Calculated properties

formula & symmetry & system & theory & density of electronic states g(E) within roughly 0.2 eV on either side of the Fermi level [states/eV per atom] & spin polarization ratio near the Fermi energy [%] & maximum local spin moment [Bohr magnetons] \\
\hline
Fe2Co5Ge & Pbam & (100) surface, 7.3 Å film & HSE06 hybrid DFT & 0.240 & -4.44 & 3.358 \\